First-principles data

* tetragonal Ir₅ZnAl₄ (P4/mmm): PET-OMat-S (machine-learned potential) shear modulus (Hill average) 118.0 GPa, Young's modulus (Hill average) 300.6 GPa, elastic constant C11 376.9 GPa, elastic constant C12 148.1 GPa, elastic constant C13 147.4 GPa, elastic constant C33 359.2 GPa
* Au8Ga2Sb (C2/m), (110) surface, 7.5 Å film: BEEF-vdW calculated band gap 0.00 eV
* tetragonal TaRu₂Ge (I4/mmm), (100) face, 10.3 Å film: r²SCAN work function 4.54 eV
* trigonal ZrNi₃Zn₂ (P3̄m1), (101̄0) face, 3.6 Å film: r2SCAN+rVV10 work function 3.50 eV
* trigonal Pt₂Ge (P31m), Ir-on-Ge substitution (site 1 of 2), 1 in 9: GGA-PBEsol density of states within about 0.4 eV of the Fermi level 0.525 states/eV per atom
* hexagonal HfTa₂Nb₃N₆ (P6̄m2), Zr-on-Ta substitution, 1 in 8: BLYP (remark: doubtful: it includes the strain energy of another functional's geometry) substitution energy -1.14 eV
* tetragonal Ni₃Fe (P4/nmm), (100) face, 6.1 Å film: HSE density of states within about 0.2 eV of the Fermi level 0.296 states/eV per atom, spin polarisation near the Fermi level -29.50 %, largest spin moment on one atom 3.266 μB
* hexagonal LaMn₃Ge₂ (P6₃/mmc): GGA-PBEsol lattice constant a 4.033 Å, lattice constant c 14.14 Å, density 7.483 g/cm³, mean distance to the nearest neighbour 2.505 Å, shortest distance between two atoms 2.379 Å
* double perovskite Ca₂CoTeO₆, (010) face, 8.4 Å film: GGA-PBEsol surface energy 0.89 J/m2
* tetragonal Ti₄Ag₃ (I4/mmm), (110) face, 6.1 Å film: r2SCAN+rVV10 calculated band gap 0.00 eV
* Mg4La2IrCu (Amm2): BLYP density of states within about 0.4 eV of the Fermi level 0.611 states/eV per atom
* monoclinic HfTi₂MoN₄ (P2/m): r²SCAN density 8.667 g/cm³, mean distance to the nearest neighbour 2.147 Å, lattice constant a 5.299 Å, lattice constant b 3.066 Å, lattice constant c 10.21 Å, β of the conventional cell 100.0 °
* calcite-type FeBO3 (R-3c): PBEsol+DMFT largest lasting moment of a d shell in the paramagnet 4.717 μB, largest instantaneous moment of a d shell 4.743 μB
* tetragonal LiBaBi (P4/nmm), (100) face, 14.9 Å film: WC calculated band gap 0.81 eV
* hexagonal LaCu₄Ga₆ (P6̄m2): r²SCAN lattice constant a 7.058 Å, lattice constant c 4.077 Å
* tetragonal Zr₅Cu₂Al (I4/mmm), (100) face, 6.4 Å film: HSE calculated band gap 0.00 eV